Computed values

We ran r2SCAN+rVV10 on orthorhombic In3IBr2 (Cmcm) and found that its frequency of the lowest-lying optic mode at the zone centre is 21 cm⁻¹, its maximum zone-center phonon frequency with LO-TO splitting is 129 cm⁻¹ and its average frequency ω_avg of the polar lattice vibrations is 33 cm⁻¹.
We ran G0W0 with spin-orbit coupling on KGa2H2Te (Cm) and found that its calculated VBM–CBM gap is 2.01 eV.
When Ba2PdHg (Amm2) is calculated with DFT (PBE), the calculated VBM–CBM gap is 0.00 eV.
We ran r2SCAN+rVV10 on CsCu4Se3 (P4/mmm) and found that its mean atomic volume is 20.6 A^3/atom.
When cubic cesium potassium oxide CsKO (F-43m) is calculated with DFT (r2SCAN), the magnetic moment is 0.00 μB/atom.
We ran DFT (r2SCAN) on monoclinic calcium lutetium rhenium oxide CaLuReO6 (P2) and found that its ΔEf is -2.62 eV/atom.
We ran a learned potential on hexagonal copper antimonide Cu7Sb (P-6m2) (pair: Cu Sb) and found that its lowest antisite-pair formation energy from a machine-learning interatomic potential is -0.28 eV and its MLIP energy difference (most favourable other ordered configuration in a small cell minus this one) is -4 meV/atom.
When tetragonal sodium lithium vanadium oxide NaLi2VO4 (I-42m) is calculated with r2SCAN+rVV10, the magnetic moment is 0.00 μB/atom.
When cubic Na2CaGeO4 (P213) is calculated with DFT (r2SCAN), the density is 3.31 g/cm³, the energy relative to competing phases is 111 meV/atom and the crystal binding energy relative to isolated atoms is 4.60 eV/atom.
When orthorhombic palladium lead arsenide Pd4PbAs3 (Imm2) is calculated with DFT (r2SCAN), the energy width of the hyperbolic regime is 0.00 eV, the CIELAB chroma C*ab is 5, the L* is 80, the CIELAB a* is 2, the b* is 4 and the smallest eigenvalue of the plasma frequency tensor is 3.29 eV.
When tetragonal sodium lithium sulfide NaLiS (P4/nmm) is calculated with hybrid DFT (HSE06), the calculated min. direct gap is 4.21 eV.
We ran DFT (r2SCAN) on trigonal lithium zinc hydride Li2Zn3H (P-3m1) and found that its density is 4.81 g/cm³, its energy relative to competing phases is 106 meV/atom, its crystal binding energy relative to isolated atoms is 1.81 eV/atom and its electronic density of states at the Fermi level N(EF) is 0.20 per eV per atom.
We ran r2SCAN+rVV10 on hexagonal strontium phosphide SrP (P-62m) and found that its calculated VBM–CBM gap is 0.73 eV.
We ran optB86b-vdW on 2H-WSe2 (P63/mmc) and found that its ΔEf is -0.55 eV/atom. As measured, WSe2 (P63/mmc) has a formation enthalpy of -185.3 kJ/mol (298 K).
When tetragonal PaBO4 (I41/amd) is calculated with DFT (r2SCAN), the density is 7.73 g/cm³ and the crystal binding energy relative to isolated atoms is 7.24 eV/atom.
We ran r2SCAN+rVV10 on tetragonal Ba-Rh-Ga compound BaRh2Ga2 (I4/mmm) and found that its ΔEf is -0.70 eV/atom.
We ran DFT (r2SCAN) on trigonal CuTh5PO9 (P-3m1) (temperature: 300) and found that its average lattice thermal conductivity κL at 300 K without isotope scattering (Boltzmann transport equation, r2SCAN) is 7.78 W/(m·K), its 4ph scattering rate Γ_4ph normalised by the total rate for heat-carrying modes at 300 K (BTE with r2SCAN force constants) is 6 % and its phonon MFP at 50% of cumulative κL at 300 K from the Boltzmann transport equation with r2SCAN is 28.4 nm.
When hexagonal scandium aluminum boride ScAl3B8 (P6/mmm) is calculated with DFT (r2SCAN), the density is 3.34 g/cm³, the energy relative to competing phases is 27 meV/atom, the crystal binding energy relative to isolated atoms is 5.63 eV/atom and the electronic density of states at the Fermi level N(EF) is 0.15 per eV per atom.
When Na2PtH4 (I4/mmm) (temperature: 600, bands: hse06, doping: 21) is calculated with r2SCAN's bands fitted to HSE06's (without spin-orbit coupling), the HSE06 band gap of the band structure used (negative for band overlap) is 3.20 eV.
When rhombohedral ordered Cd0.5Zn0.5GeO3 (R-3) is calculated with DFT (r2SCAN), the magnetic moment is 0.00 μB/atom.
We ran hybrid DFT (HSE06) on monoclinic Cd(SeCN)2 (P21/c) and found that its calculated min. direct gap is 3.98 eV.
We ran r2SCAN, from the Fermi surface on LuGaC (Cmcm) and found that its mean plasma frequency is 2.84 eV.
When orthorhombic holmium copper tin antimonide Ho2CuSn2Sb2 (Amm2) (nonmagnetic calculation) is calculated with r2SCAN+rVV10, the mean atomic volume is 24.5 A^3/atom.
When antiperovskite Y3SnC is calculated with DFT (r2SCAN), the magnetic moment is 0.00 μB/atom.